Calculated properties

Compound	Space group	System	Method	Remark	Result
Cu4Pd5W	P4/mmm, tetragonal	(110) surface plane, thickness t = 5.9 Å	r²SCAN	-	electron work function 4.87 eV
ordered In0.25Al0.75P0.5As0.5	R3m, rhombohedral	-	HSE	-	formation enthalpy -0.57 eV/atom
Al4CoRu3	Fmmm, orthorhombic	-	GGA-PBEsol	-	mean atomic volume 12.7 Å³/atom
ordered Zr0.4Ti0.6C	Immm, orthorhombic	-	GGA-PBEsol	-	density of states within about 0.4 eV of the Fermi energy 0.167 states/eV per atom
ordered PtS0.2Se1.8	P3m1, trigonal	neutral Va_Se (site 9 of 9), 60-atom simulation cell	HSE06+D3(BJ)	-	density of states within about 0.4 eV of the Fermi energy 0.148 states/eV per atom
IrRu	Pmma, orthorhombic	(001) surface plane, thickness t = 4.7 Å	GGA-PBEsol	-	surface energy 2.97 J m⁻²
lautite (CuAsS)	Pnma	-	HSE	-	density of states within about 0.4 eV of the Fermi energy 0.015 states/eV per atom
Ta5Ti2	I4/mmm, tetragonal	neutral Va_Ta (next to 13 Ta and 1 Ti), 35-atom host supercell, Ta-rich regime	MACE-MPA-0 (machine-learned potential)	-	formation energy E_f 2.41 eV
B2Ir7Y3	C2/m, monoclinic	-	r2SCAN+SOC	-	density of states within about 0.4 eV of the Fermi energy 0.708 states/eV per atom
CoRu5Sc6	Immm, orthorhombic	(001) surface plane, thickness t = 13.4 Å	r²SCAN	-	average nearest-neighbor distance 2.709 Å; film thickness (nucleus to nucleus) 11.16 Å; minimum interatomic distance 2.679 Å
Cu4Au4In	Cm	-	PET-MAD-S 1.6 (machine-learned potential)	doubtful: the cell and its end members may not have kept one structure	energy relative to the composition-weighted average of Au8In and Cu8In in their C2/m forms -14.48 meV/atom
ordered GaP0.75As0.25	P2221, orthorhombic	neutral Va_P (site 1 of 3), 32-atom supercell, referenced to the pure elements	LDA	doubtful: it includes the strain energy of another functional's geometry	formation energy E_f 3.51 eV
CdK2S4Sn	I-42m, tetragonal	(100) surface plane, thickness t = 15.4 Å	HSE12s	-	calculated Eg^dir 3.411 eV
MoNb3Si2Ti2	C2, monoclinic	-	GGA-PBEsol	-	formation enthalpy -0.46 eV/atom
CoFe8PdPt6	P-1, triclinic	-	r²SCAN	-	mean atomic volume 13.6 Å³/atom
AlHfPd5	P4/mmm, tetragonal	-	HSE	-	formation enthalpy -0.99 eV/atom
Ni2Sn3	P63/mmc	-	GGA-PBEsol	-	C33 181.8 GPa; C44 65.29 GPa; Voigt-Reuss-Hill Poisson ratio ν_VRH 0.292; longitudinal sound speed in the polycrystalline material 4.574 km/s; transverse acoustic velocity vT in polycrystalline form 2.477 km/s; Debye temperature derived from elastic moduli 311.6 K
Ag4Si	P-421c	(001) surface, 8.6 Å film	HSE	-	calculated bandgap 0.00 eV
ZnGaBi	F-43m	neutral Zn-on-Bi antisite, 24-atom cell, from the pure elements	HSE	doubtful: it includes the strain energy of another functional's geometry	formation energy E_f 0.90 eV
ordered Cs0.5Rb1.5Li2SiO4	P1, triclinic	-	r²SCAN	-	formation enthalpy -2.43 eV/atom
O8RbS2Tl	R32, rhombohedral	vanadium at the S position, 1 out of 8	DD-RSH-CAM	doubtful: the run may have ended in a false, metastable or unconverged electronic or spin state	calculated widest DOS gap near the Fermi level EF 4.397 eV; calculated energy gap between occupied and unoccupied states 0.000 eV; largest local spin magnetic moment μ_spin 0.647 μB
AlN4NbW2	Pm, monoclinic	neutral Va_N (site 1 of 4), 32-atom simulation cell	rev-vdW-DF2	doubtful: the average over energy may be far from the value at the Fermi level itself, and can even change the other way	density of states within about 0.4 eV of the Fermi energy 0.415 states/eV per atom
WSiGe	P3212	-	PET-OMAD-S (machine-learned potential)	-	bulk modulus K 202 GPa
Co4Fe4NiRu	Pm, monoclinic	-	GGA-PBEsol	-	density of states within about 0.4 eV of the Fermi energy 0.993 states/eV per atom; spin polarization near EF -26.05 %; largest local spin magnetic moment μ_spin 2.714 μB